Computed values

According to a hydrogen-like model (on r2SCAN's band mass), interstitial H in Ru2Si3 (space group Pbcn) (remark: a hydrogen-like estimate) has a donor level below the CBM of 0.00 eV and a deepest defect level measured from the nearest band edge of 0.00 eV.
At the r2SCAN, against HSE06's band edges level, substitutional vanadium on the tantalum site in BaTa₆O₁₆ (space group Amm2) shows a donor level below the CBM of 3.32 eV, an energy of the defect's acceptor level (E_VBM = 0) of 1.92 eV and a deepest defect level measured from the nearest band edge of 1.78 eV.
At the r2SCAN+rVV10, against HSE06's band edges level, the sulfur interstitial (Sᵢ) in ordered InAs₀.₂₅P₀.₇₅ (space group P4̄3m) shows a donor level below the CBM of 0.85 eV and a deepest defect level measured from the nearest band edge of 0.29 eV.
According to a hydrogen-like model (on r2SCAN's band mass), the lithium interstitial (Liᵢ) in ordered Sn₀.₅Ge₀.₂₅Si₀.₂₅ (space group I4̄2d) (remark: a hydrogen-like estimate) has a donor level below the CBM of 0.00 eV and a deepest defect level measured from the nearest band edge of 0.00 eV.
According to r2SCAN, against HSE06's band edges, interstitial Zn in Ca3Al3SbSi2O14 (space group P321) has a donor level below the CBM of 1.34 eV and a deepest defect level measured from the nearest band edge of 1.34 eV.
According to a hydrogen-like model (on r2SCAN's band mass), the chlorine interstitial (Clᵢ) in SnTaO₃ (space group C2) (remark: a hydrogen-like estimate) has a donor level below the CBM of 0.00 eV and a deepest defect level measured from the nearest band edge of 0.00 eV.
According to r2SCAN, against HSE06's band edges, substitutional ruthenium on the magnesium site (Ru_Mg) in ordered Mg₀.₇₅Cd₀.₂₅S (space group P4̄3m) has a donor level below the CBM of 2.02 eV, an energy of the defect's acceptor level (E_VBM = 0) of 3.05 eV and a deepest defect level measured from the nearest band edge of 1.75 eV.
According to r2SCAN, against HSE06's band edges, substitutional copper on the zinc site (Cu_Zn) in LiNbO3-type ZnTiO₃ has a donor level below the CBM of 2.87 eV, an energy of the defect's acceptor level (E_VBM = 0) of 2.67 eV and a deepest defect level measured from the nearest band edge of 1.90 eV.
At the r2SCAN, against HSE06's band edges level, substitutional antimony on the molybdenum site (Sb_Mo) in ordered W₀.₅Mo₀.₅O₃ (space group Amm2) shows a donor level below the CBM of 1.70 eV, an energy of the defect's acceptor level (E_VBM = 0) of 1.08 eV and a deepest defect level measured from the nearest band edge of 1.08 eV.
According to r2SCAN, against HSE06's band edges, substitutional chromium on the silicon site (Cr_Si) in tetragonal SiS₂ (space group I4̄2d) has a donor level below the CBM of 3.41 eV, an energy of the defect's acceptor level (E_VBM = 0) of 2.11 eV and a deepest defect level measured from the nearest band edge of 2.09 eV.
According to r2SCAN, against HSE06's band edges, the cobalt interstitial (Coᵢ) in Al₂CTe (space group I4̄2d) has a donor level below the CBM of 0.08 eV and a deepest defect level measured from the nearest band edge of 0.42 eV.
At the r2SCAN, against HSE06's band edges level, Ir on Sr's site in SrCaU2O8 (space group R-3m) shows a donor level below the CBM of 0.90 eV, an energy of the defect's acceptor level (E_VBM = 0) of 2.80 eV and a deepest defect level measured from the nearest band edge of 1.71 eV.
According to a hydrogen-like model (on r2SCAN+rVV10's band mass), interstitial Cu in Ag2HgGeTeSe3 (space group Cm) (remark: a hydrogen-like estimate) has a donor level below the CBM of 0.01 eV and a deepest defect level measured from the nearest band edge of 0.01 eV.
According to r2SCAN+rVV10, against HSE06's band edges, the fluorine interstitial (Fᵢ) in PtS₂ (space group P3̄m1) (remark: relaxed again to a c axis 8% longer than its try's) has a donor level below the CBM of 0.55 eV, an energy of the defect's acceptor level (E_VBM = 0) of 0.67 eV and a deepest defect level measured from the nearest band edge of 0.55 eV.
At the r2SCAN, against HSE06's band edges level, the copper interstitial (Cuᵢ) in Mg₂GeO₄ (space group Fd3̄m) shows a donor level below the CBM of 1.53 eV, a deepest defect level measured from the nearest band edge of 1.61 eV and an energy of the defect's acceptor level (E_VBM = 0) of 4.10 eV.
According to a hydrogen-like model (on r2SCAN+rVV10's band mass), interstitial Ag in Ag2HgGeTe2Se2 (space group C2) (remark: a hydrogen-like estimate) has a donor level below the CBM of 0.01 eV and a deepest defect level measured from the nearest band edge of 0.01 eV.
According to a hydrogen-like model (on r2SCAN's band mass), the hydrogen interstitial (Hᵢ) in c-In₂O₃ (remark: a hydrogen-like estimate) has a donor level below the CBM of 0.03 eV and a deepest defect level measured from the nearest band edge of 0.03 eV.
At the r2SCAN, against HSE06's band edges level, Sb on Cd's site in Cd3BeS4 (space group I-42m) shows a donor level below the CBM of 0.86 eV, an energy of the defect's acceptor level (E_VBM = 0) of 2.54 eV and a deepest defect level measured from the nearest band edge of 0.86 eV.
According to a hydrogen-like model (on r2SCAN's band mass), the lithium interstitial (Liᵢ) in Cu₂CdSnSe₂S₂ (space group C2) (remark: a hydrogen-like estimate) has a donor level below the CBM of 0.01 eV and a deepest defect level measured from the nearest band edge of 0.01 eV.
According to r2SCAN, against HSE06's band edges, substitutional platinum on the gallium site (Pt_Ga) in hexagonal GaN has a donor level below the CBM of 2.05 eV, an energy of the defect's acceptor level (E_VBM = 0) of 2.45 eV and a deepest defect level measured from the nearest band edge of 1.15 eV.
At the r2SCAN+rVV10, against HSE06's band edges level, substitutional vanadium on the selenium site in In₂Se₅ (space group C2/m) shows a donor level below the CBM of 0.63 eV, an energy of the defect's acceptor level (E_VBM = 0) of 1.49 eV and a deepest defect level measured from the nearest band edge of 0.63 eV.
At the a hydrogen-like model (on r2SCAN+rVV10's band mass) level, interstitial Li in MgHgTe2 (space group R3m) (remark: a hydrogen-like estimate) shows a donor level below the CBM of 0.01 eV and a deepest defect level measured from the nearest band edge of 0.01 eV.
At the r2SCAN, against HSE06's band edges level, the zinc interstitial (Znᵢ) in Y₃AlO₆ (space group Cmc2₁) shows a donor level below the CBM of 1.96 eV and a deepest defect level measured from the nearest band edge of 2.13 eV.
According to r2SCAN, against HSE06's band edges, the zinc interstitial (Znᵢ) in zircon-type ScPO₄ (space group I4₁/amd) has a donor level below the CBM of 1.54 eV, an energy of the defect's acceptor level (E_VBM = 0) of 5.50 eV and a deepest defect level measured from the nearest band edge of 1.54 eV.
At the a hydrogen-like model (on r2SCAN's band mass) level, the aluminum interstitial (Alᵢ) in IrN₂ (space group P2₁/c) (remark: a hydrogen-like estimate) shows a donor level below the CBM of 0.07 eV.
According to a hydrogen-like model (on r2SCAN's band mass), interstitial Mg in Cu10Hg3Zn2Sn5S20 (space group C2) (remark: a hydrogen-like estimate) has a donor level below the CBM of 0.01 eV and a deepest defect level measured from the nearest band edge of 0.03 eV.
At the a hydrogen-like model (on r2SCAN+rVV10's band mass) level, the silver interstitial (Agᵢ) in Bi₄As₂Se₃ (space group P3̄m1) (remark: a hydrogen-like estimate) shows a donor level below the CBM of 0.00 eV and a deepest defect level measured from the nearest band edge of 0.00 eV.
At the r2SCAN, against HSE06's band edges level, the chlorine interstitial (Clᵢ) in monoclinic Y₂MoO₆ shows a donor level below the CBM of 2.29 eV, an energy of the defect's acceptor level (E_VBM = 0) of 1.13 eV and a deepest defect level measured from the nearest band edge of 1.13 eV.
According to r2SCAN, against HSE06's band edges, the cobalt interstitial (Coᵢ) in Y₃BiO₆ (space group R3̄) has a donor level below the CBM of 2.23 eV, an energy of the defect's acceptor level (E_VBM = 0) of 2.17 eV and a deepest defect level measured from the nearest band edge of 1.67 eV.
At the r2SCAN, against HSE06's band edges level, substitutional palladium on the gallium site (Pd_Ga) in ordered Ga₀.₂₅Al₀.₇₅N (space group Pm) shows a donor level below the CBM of 3.61 eV, an energy of the defect's acceptor level (E_VBM = 0) of 2.66 eV and a deepest defect level measured from the nearest band edge of 2.27 eV.
According to r2SCAN, against HSE06's band edges, N on O's site in AsIO5 (space group Cc) has a donor level below the CBM of 2.04 eV, a deepest defect level measured from the nearest band edge of 1.92 eV and an EA − EV of the dopant of 1.92 eV.
According to a hydrogen-like model (on r2SCAN+rVV10's band mass), substitutional calcium on the gold site (Ca_Au) in Sr₂AuP (space group P2₁/m) (remark: a hydrogen-like estimate) has a donor level below the CBM of 0.01 eV.